Calculated properties

According to GW (G0W0 from r²SCAN), ordered CaHf0.5Zr0.5O3 (C2/m, monoclinic) has a theoretical Eg of 5.00 eV. At the HSE06 level, Cs2LiInCl6 (P-3m1, trigonal) (+1.5% uniaxial strain parallel to [1-100]) shows a theoretical Eg of 5.09 eV. At the PBEsol level, InMg (P4/mmm) shows a theoretical Eg of 0.00 eV. According to HISS, VCu2 (Immm, orthorhombic) has a theoretical Eg of 0.00 eV. According to HSE06, TiMnTe4 (P-3m1, trigonal) (under +0.75% shear between [11-20] and [0001]) has a theoretical Eg of 0.00 eV. According to r²SCAN+SOC, AuZn (P4/nmm, tetragonal) (at the lattice parameters of AuAl) has a theoretical Eg of 0.00 eV. When unstrained AuZn (CsCl type, Pm-3m) is measured, the band gap is 0 eV (a metal, no gap). According to PBEsol+D3(BJ), Sr2AsCl (R-3m) (remark: doubtful: the result may owe much to the strain of another method's geometry) has a theoretical Eg of 1.22 eV. At the HSE06 level, Sc4InAl (P-6m2) (+3% shear strain between [0001] and [1-100]) shows a theoretical Eg of 0.00 eV.